First-principles data

crystal  system  theory  remark  result
CH3CH2I(ads) → C2H5(ads) + I(ads) on Mo(110) at a (CH3)3CN precoverage of 2.9 nm⁻²  slab cell with a surface area of 1.75 nm²  harmonic transition-state theory on optB88-vdW//rev-vdW-DF2  the same calculation in rev-vdW-DF2 missed its lab check on clean surfaces' barriers; any barrier to entering the layer is left out  decadic logarithm of the reactive sticking coefficient at 300 °C in the absence of blocking by the layer 0.0
the reaction Ir(cod)(Cp)* → Ir(cod)* + (Cp)* on Ir(211) precovered with 7.7 O per nm²  1.82 nm² cell, cod: 1,5-cyclooctadiene  harmonic transition-state theory on RPBE//rev-vdW-DF2  any barrier to entering the layer is left out; DFT didn't follow the whole path; may be too fast, as any rise to the separated fragments isn't counted  decadic logarithm of the reactive sticking coefficient at 300 °C in the absence of blocking by the layer -15.2
reaction H2O2* → 2 OH* on Rh(111) precovered with 1.9 (MeCp) per nm²  slab cell with a surface area of 1.57 nm²  harmonic transition-state theory on RPBE//rev-vdW-DF2  any barrier to entering the layer is left out  decadic logarithm of the reactive sticking coefficient at 300 °C in the absence of blocking by the layer -2.7
elementary step Ru(acac)3* → Ru(CH3C(O)CHC(CH2)O)(acac)2* + H* on Ru(10-15) with 4.1 CH3 nm⁻² preadsorbed  1.69 nm² cell, acac: acetylacetonate  harmonic transition-state theory on r2SCAN+rVV10//rev-vdW-DF2  the same calculation in rev-vdW-DF2 missed its lab check on clean surfaces' barriers; any barrier to entering the layer is left out; may be too fast, as any rise to the separated fragments isn't counted  decadic logarithm of the reactive sticking coefficient at 300 °C in the absence of blocking by the layer 0.0
Si3H8* → SiH3SiHSiH3* + H* on NiSi(111) (Ni/Si-terminated) with 1.9 nm⁻² of preadsorbed acetylacetonate  1.54 nm² cell, acac: acetylacetonate  harmonic transition-state theory on r2SCAN+rVV10//rev-vdW-DF2  the same calculation in rev-vdW-DF2 missed its lab check on clean surfaces' barriers; any barrier to entering the layer is left out  decadic logarithm of the reactive sticking coefficient at 300 °C in the absence of blocking by the layer -0.2
cleavage of SiH3CH3* into SiH2CH3* + H* on a tetragonal MoSi2(112) slab terminated by Si and pre-covered by 1.8 C6H6 per nm²  slab cell with a surface area of 1.65 nm²  harmonic transition-state theory on rev-vdW-DF2  this method missed its lab check on clean surfaces' barriers; any barrier to entering the layer is left out  decadic logarithm of the reactive sticking coefficient at 300 °C in the absence of blocking by the layer -4.3
reaction CoCp(CO)2* → Co(cyclo[CCHCHCHCH])(CO)2* + H* on Si-terminated CoSi2(111) precovered with 8.1 Cl per nm²  slab cell with a surface area of 1.49 nm²  harmonic transition-state theory on RPBE//rev-vdW-DF2  the surface itself rearranges; the layer rearranges into a higher form than its reference, and a lower one may exist; may be too fast, as any rise to the separated fragments isn't counted  decadic logarithm of the reactive sticking coefficient at 300 °C in the absence of blocking by the layer -39.9
Al(C2H5)3_ad → Al(C2H5)2_ad + C2H5_ad on Ti-precovered Al3Ti(110) (Al-term., 17.9 Ti_ad/nm²)  slab cell with a surface area of 1.4 nm²  harmonic transition-state theory on rev-vdW-DF2  this method missed its lab check on clean surfaces' barriers; the program warned about an electronic state; no saddle, and the path may rise further; may be too fast, as any rise to the separated fragments isn't counted  log10 γ at 300 °C, γ = reaction probability per gas-surface collision 0.0
reaction Al(CH3CH(CH2)CH3)3* → Al(CH3CH(CH2)CH3)2* + CH3CH(CH2)CH3* on Al/Sc-terminated Al3Sc(111) precovered with 2.0 (MeCp) per nm²  slab cell with a surface area of 2.03 nm²  harmonic transition-state theory on rev-vdW-DF2  this method missed its lab check on clean surfaces' barriers; the surface itself rearranges; any barrier to entering the layer is left out; may be too fast, as any rise to the separated fragments isn't counted  decadic logarithm of the reactive sticking coefficient at 300 °C in the absence of blocking by the layer -0.4
reaction Cu(hfac)(cod)* → Cu(hfac)* + cod* on Al-terminated θ-CuAl2(001) precovered with 1.6 CH3CH(CH2)CH3 per nm²  1.83 nm² cell, cod: 1,5-cyclooctadiene, hfac: hexafluoroacetylacetonate  harmonic transition-state theory on optB88-vdW//rev-vdW-DF2  the same calculation in rev-vdW-DF2 missed its lab check on clean surfaces' barriers; the layer has a lower arrangement that the search missed; the saddle has no imaginary mode on a rigid slab; the surface itself rearranges; the layer rearranges into a lower form than its reference; may be too fast, as any rise to the separated fragments isn't counted; further bonds break past the saddle  decadic logarithm of the reactive sticking coefficient at 300 °C in the absence of blocking by the layer 0.0
reaction SiH2Cl2* → SiH2Cl* + Cl* on Si-terminated NbSi2(10-12) precovered with 7.8 CH3 per nm²  slab cell with a surface area of 1.53 nm²  harmonic transition-state theory on RPBE//rev-vdW-DF2  the surface itself rearranges; the layer rearranges into a higher form than its reference, and a lower one may exist; may include a further rebuilding of the surface; any barrier to entering the layer is left out  decadic logarithm of the reactive sticking coefficient at 300 °C in the absence of blocking by the layer -23.7
reaction Pt(CH3)2(CO)2* → Pt(CH3)2(CO)* + CO* on Si-terminated PtSi(011) (axes b < a < c) precovered with 5.7 I per nm²  slab cell with a surface area of 1.58 nm²  harmonic transition-state theory on RPBE//rev-vdW-DF2  the barrier may be too high, as the path starts above the reactants' lowest state; no saddle was found on the path; may be too fast, as any rise to the separated fragments isn't counted  decadic logarithm of the reactive sticking coefficient at 300 °C in the absence of blocking by the layer -15.4
the reaction MoF6* → MoF5* + F* on Si-terminated Mo3Si(110) precovered with 17.7 Mo per nm²  1.35 nm² cell  harmonic transition-state theory on rev-vdW-DF2  this method missed its lab check on clean surfaces' barriers; no saddle, as the path falls straight to the products; may be too fast, as any rise to the separated fragments isn't counted  log10 γ at 300 °C, γ = reaction probability per gas-surface collision 0.0
dissociation SiH2I2* → SiH2I* + I* on the Ni-terminated δ-Ni2Si(100) surface (axis setting b < a < c) precovered with 22.9 Ni atoms per nm²  slab cell with a surface area of 1.05 nm²  harmonic transition-state theory on r2SCAN+rVV10//rev-vdW-DF2  the same calculation in rev-vdW-DF2 missed its lab check on clean surfaces' barriers; may include the slab's own magnetism; the saddle is mainly another motion than the bond's breaking; further bonds break past the saddle  log10 γ at 300 °C, γ = reaction probability per gas-surface collision 0.0
the reaction Co(acac)2* → Co(acac)* + acac* on Co/Si-terminated CoSi(100) precovered with 3.8 I per nm²  1.56 nm² cell, acac: acetylacetonate  harmonic transition-state theory on RPBE//rev-vdW-DF2  the surface itself rearranges; the search may have missed a lower arrangement of the layer; a lower path may have been missed; only an estimate, as no saddle converged; may be too fast, as any rise to the separated fragments isn't counted  decadic logarithm of the reactive sticking coefficient at 300 °C in the absence of blocking by the layer -20.1
Si2H6 decomposition (Si2H6* → 2 SiH3*) on Si-terminated tetragonal WSi2(112) predosed with 8.0 Cl per nm²  slab cell with a surface area of 1.24 nm²  harmonic transition-state theory on optB88-vdW//rev-vdW-DF2  the same calculation in rev-vdW-DF2 missed its lab check on clean surfaces' barriers; the layer has a lower arrangement that the search missed; the surface itself rearranges; may include a further rebuilding of the surface; no saddle, and the path may rise further  decadic logarithm of the reactive sticking coefficient at 300 °C in the absence of blocking by the layer -22.6
the reaction Ni(CH2CHCH2)2* → Ni(CH2CHCH2)(CH2CHCH)* + H* on Al/Ni-terminated NiAl(110) precovered with 22.4 Ni per nm²  0.94 nm² cell  harmonic transition-state theory on optB88-vdW//rev-vdW-DF2  the same calculation in rev-vdW-DF2 missed its lab check on clean surfaces' barriers; the surface itself rearranges; may be too fast, as any rise to the separated fragments isn't counted  log10 γ at 300 °C, γ = reaction probability per gas-surface collision 0.0
HI* dissociation to H* + I* on I-precovered (6.9 nm⁻²) Si-terminated NiSi2(111)  slab cell with a surface area of 1.15 nm²  harmonic transition-state theory on RPBE//rev-vdW-DF2  any barrier to entering the layer is left out  decadic logarithm of the reactive sticking coefficient at 300 °C in the absence of blocking by the layer -10.6
the reaction AlCl3* → AlCl2* + Cl* on Al/Co-terminated CoAl(110) precovered with 6.6 Cl per nm²  0.91 nm² cell  harmonic transition-state theory on optB88-vdW//rev-vdW-DF2  the same calculation in rev-vdW-DF2 missed its lab check on clean surfaces' barriers; the saddle has no imaginary mode on a rigid slab; the layer rearranges into a higher form than its reference, and a lower one may exist; any barrier to entering the layer is left out; may be too fast, as any rise to the separated fragments isn't counted  decadic logarithm of the reactive sticking coefficient at 300 °C in the absence of blocking by the layer -2.7
reaction AlH3(N(CH3)3)* → AlH3* + N(CH3)3* on Al-terminated γ-TiAl(110) precovered with 19.0 Ti per nm²  slab cell with a surface area of 1.37 nm²  harmonic transition-state theory on optB88-vdW//rev-vdW-DF2  the same calculation in rev-vdW-DF2 missed its lab check on clean surfaces' barriers; the surface itself rearranges; the layer rearranges into a lower form than its reference; may be too fast, as any rise to the separated fragments isn't counted  log10 γ at 300 °C, γ = reaction probability per gas-surface collision 0.0